First-principles data

Formula & Method & Remark & Result \\
\hline
zirconium-tungsten glass (67 at.% Zr and 33 at.% W) & DFT (r2SCAN) & a learned potential made the glass; some cells are partly ordered; this method failed its lab check & κ_tot at 600 K 11.0 W m⁻¹ K⁻¹ \\
amorphous Hf22.5Al7.6Si4.5O65.4 & r²SCAN+rVV10 & a learned potential made the glass & density (d) 7.365 g cm⁻³; Young's modulus 137.454 GPa; ⟨CN_cation⟩ 5.609; mean nearest-neighbour bond distance 2.002 Å; energy of formation from the elements -3.502 eV/atom \\
amorphous In27.7Mg12.2Ge2.1O58 & r²SCAN+rVV10 & a learned potential made the glass & density (d) 5.912 g cm⁻³; Young's modulus 108.846 GPa; ⟨CN_cation⟩ 5.339; mean nearest-neighbour bond distance 2.112 Å; energy of formation from the elements -2.049 eV/atom \\
amorphous Si27.2O60.5Na12.3 & r²SCAN+rVV10 & a learned potential made the glass; this method failed its lab check; its conductivities tend to be low & 100 K thermal conductivity by the Allen-Feldman (AF) method 0.427 W m⁻¹ K⁻¹; 150 K thermal conductivity by the Allen-Feldman (AF) method 0.581 W m⁻¹ K⁻¹; 200 K thermal conductivity by the Allen-Feldman (AF) method 0.686 W m⁻¹ K⁻¹; 250 K thermal conductivity by the Allen-Feldman (AF) method 0.760 W m⁻¹ K⁻¹; 400 K thermal conductivity by the Allen-Feldman (AF) method 0.892 W m⁻¹ K⁻¹; 500 K thermal conductivity by the Allen-Feldman (AF) method 0.941 W m⁻¹ K⁻¹ \\
amorphous Ga17.4Si10.2W6.5O65.9 & r²SCAN+rVV10 & a learned potential made the glass & mass per unit volume 4.30 g cm⁻³ \\
amorphous Hf65Al35 oxide & r²SCAN+rVV10 & a learned potential made the glass & average BEC of Al 2.98 e; average BEC of Hf 4.86 e; average BEC of O -2.31 e \\
amorphous Al29.1Ba13.7O57.3 & r²SCAN+rVV10 & a learned potential made the glass & isochoric specific heat capacity from harmonic phonons at 500 K 0.600 J g⁻¹ K⁻¹; isochoric specific heat capacity from harmonic phonons at 600 K 0.626 J g⁻¹ K⁻¹ \\
cobalt-niobium-silicon glass (69 at.% Co, 17 at.% Nb and 14 at.% Si) & DFT (r2SCAN) & a learned potential made the glass & isochoric specific heat capacity from harmonic phonons at 100 K 0.216 J g⁻¹ K⁻¹; isochoric specific heat capacity from harmonic phonons at 150 K 0.296 J g⁻¹ K⁻¹; isochoric specific heat capacity from harmonic phonons at 200 K 0.338 J g⁻¹ K⁻¹; isochoric specific heat capacity from harmonic phonons at 250 K 0.362 J g⁻¹ K⁻¹; isochoric specific heat capacity from harmonic phonons at 300 K 0.376 J g⁻¹ K⁻¹; isochoric specific heat capacity from harmonic phonons at 400 K 0.391 J g⁻¹ K⁻¹ \\